gas-phase ion-pair formation e⁻ + iPrCpH → iPrCp⁺ (rearranged) + H⁻ + e⁻, parent molecule: 1-isopropylcyclopentadiene by CCSD(T)//ωB97X-D3(BJ) (remark: not checked against measurements) → thermodynamic threshold (T = 0 K) 9.86 eV
Σ = 59 (553) symmetric tilt grain boundary about the [1-10] axis in fcc Al by r2SCAN meta-GGA → distance from the centre of the largest interstitial void to the nearest atomic nucleus 2.30 Å